hydrogenated amorphous silicon carbide (a-SiC:H, 42 at.% H, Si₄₀C₄₄H₆₀ cell), reaction Si-Si + CH3OH → Si-OCH3 + H-Si of one molecule with one Si-Si bond, at one 2.39 Å bond picked for a low transition state, with the attacked Si bonded to 2 C and 2 Si, and the leaving Si to 1 H, 2 C and 1 Si at angles of 98°, 116° and 116° to the bond, in the product | r²SCAN+rVV10 (remark: the glass is a bond-switching model) | separation between the attacked Si and the departing Si: 3.73 angstrom | distance of the molecule's oxygen atom from the attacked silicon atom: 1.67 angstrom | O(molecule)–H(transferred) distance: 2.49 angstrom | internuclear distance r from the migrating H to the leaving-group Si: 1.48 angstrom